First-principles data

| formula | space group | functional | remark | CBM effective mass [m_e] |
|---|---|---|---|---|
| magnesium indium aluminum sulfide (Mg3InAlS6) | R3m | r2SCAN+D3(BJ) | - | 0.41 |
| potassium vanadium chloride (KVCl6) | F-43m | AM05 | doubtful | 2.18 |
| zinc hafnium fluoride (ZnHfF6) | Fm-3m | GGA-PBEsol | - | 0.58 |
| NaAgPtBr6 | P312 | TASK | - | 2.31 |
| RbKI2BrCl | P1 | r²SCAN | - | 0.92 |
| Ti3Pt3GeSi2 | Imm2 | WC | doubtful | 0.53 |
| MnFrBr2Cl | Cmcm | GGA-PBEsol | not the ground state | 1.47 |
| calcium gallium oxide (Ca4Ga6O13) | I-43m | r²SCAN | - | 0.42 |